Simulation summary

compound	system	theory	remark	shortest adsorbate–surface Al–N distance [Å]
Al(NMe2)3 adsorbed on TiN(111), with a full layer of NH in the places of the next N	molecular adsorption, coverage 1.08 nm⁻²	vdW-DF2	an idealized termination	2.03